YSc₂Al₂N₅ (R3m, rhombohedral) (pressurized to 3 GPa) was studied in DFT (PBE), where its a equals 3.133 Å, its lattice parameter c equals 38.00 Å, its density equals 4.670 g/cm3, its mean nearest-neighbor separation equals 2.179 Å, its distance from aluminum to the closest atom in its first coordination shell equals 2.122 Å and its largest Al–ligand distance in the first coordination shell equals 2.133 Å.
Within DFT (PBE), LiAuO (Fddd, orthorhombic) (pressurized to 15 GPa) is found to have an a of 7.662 Å, a unit-cell parameter b of 7.620 Å, a lattice parameter c of 9.343 Å, a density of 10.71 g/cm3, a mean nearest-neighbor separation of 1.954 Å and a distance from gold to the closest atom in its first coordination shell of 2.079 Å.